Crystal, Space group, Method, Result
ZrTiCSe, P-6m2, r²SCAN, reflectance (450 nm) 31 %; reflectance (550 nm) 43 %; reflectance (633 nm) 44 %; reflectance (650 nm) 47 %
Hf27P16 (hafnium phosphide), Immm, r²SCAN, formation energy -1.17 eV per atom
C7H10O4S2, Cc, r2SCAN+rVV10, formation energy -0.34 eV per atom
LiSc3I8 (lithium scandium iodide), R-3m, r2SCAN+rVV10, mean Bader charge (Li) 0.90 e; mean Bader charge (Sc) 1.62 e; mean Bader charge (I) -0.72 e